Within DD-RSH-CAM, ZnIn2S4 (P-42m) is found to have a calculated bandgap of 2.92 eV. In the lab, ZnIn2S4 (phase not stated) shows a band gap of 2.6 eV (single crystal, photoelectric measurements).
Within DFT-PBEsol, W5MoN6 (P3m1) is found to have a N(E) within ~0.4 eV of EF of 0.656 states/eV per atom.
The neutral Ga vacancy (next to 3 As and 1 P) in Ga3AlPAs3 (P3m1) (calculated in a cell of 32 atoms) was studied in DFT-HSE06 (remark: doubtful: a hybrid seldom loses a moment, so this one has probably kept a false state from its start), where its calculated maximum gap around the Fermi energy equals 1.281 eV, its calculated energy of the lowest unoccupied state relative to the highest occupied state equals 0.000 eV, its net magnetic moment of the simulation cell (spin only) equals 0.000 Bohr magnetons and its largest single-site spin moment (m_max) equals 0.000 Bohr magnetons.
the (110) InSb surface (P4_2/mnm) (8.4 Å thick film) was studied in DFT-r2SCAN, where its nearest-neighbor distance averaged over all atoms equals 2.827 Å, its film thickness t from the outermost nuclear positions equals 7.371 Å and its min. internuclear distance equals 2.797 Å.
Nb substituting for Ru in B2 TiRu (Pm-3m) (25% Nb) was studied in DFT-r2SCAN, where its cell parameter a equals 3.108 Å, its average bond length at the dopant site (8 nearest neighbors) equals 2.691 Å and its relative change in mean atomic volume equals 4.081 %.
NbPtPd4 (Cmmm) was studied in DFT-HSE06, where its N(E) within ~0.4 eV of EF equals 0.450 states/eV per atom.
the (11-20) CaHgBr2 surface (R-3m) (8.3 Å thick film) was studied in DFT-r2SCAN, where its surface energy per unit area equals 0.20 J m⁻².
Within SCAN+rVV10, the neutral La vacancy (14-fold site) in Mg3La4 (P2/m) (28-atom simulation cell, Mg-rich chemical potentials) (remark: doubtful: it includes the strain energy of another functional's geometry) is found to have a ΔEf of 0.87 eV.